DFT results

Within r2SCAN, CuZn₃ (#59) is found to have a mean Bader basin volume (Cu) of 13.2 Å³ and a mean Bader basin volume (Zn) of 13.1 Å³.